{"compound": "bixbyite In2O3", "system": "nitrogen interstitial, charge +1, spin 1, about C1 symmetry, nucleus: In with 6 O at 2.07 to 2.25 Å, 2.94 Å from the atom with the most spin", "method": "PBEsol on HSE06 geometries", "quadrupole coupling eQVzz/h of ¹¹⁵In [MHz]": 243, "net spin on the atom (in its Voronoi cell) [electrons]": 0.014}
{"compound": "monoclinic ZnGaInO4", "space_group": "P2/m", "system": "silver substitutional on gallium, Ga and Zn ordered in rows, charge +1, spin 1/2, about Cs symmetry, nucleus: In with 6 O at 2.13 to 2.23 Å, 4.86 Å from the atom with the most spin, mean of 2 alike", "method": "DD-PBE0 on HSE06 geometries", "remark": "the sign means little, as η is near 1", "quadrupole coupling eQVzz/h of ¹¹⁵In [MHz]": 158}